First-principles data

Crystal, System, Method, Remark, Smallest bond length d(P–O) [Å], Maximum bond distance r_max(P–O) [Å], Interatomic distance of the P-O bond (adsorbate to substrate) [Å], Height above the topmost non-hydrogen atom of the adsorbate-free surface [Å]
"silanol-terminated SiO2 (α-cristobalite, (101) face) with 4.9 single ≡Si–OH sites per nm²", "P atom (in C2H6O3P; bonded to 3 O, and to O of the surface) of the adsorbed product of the step O-H* + PO(OMe)3 → O-PO(OMe)2* + MeOH, coverage 0.61 per nm²", r2SCAN+rVV10, the product may have lower forms, 1.48, 1.56, 1.58, 1.3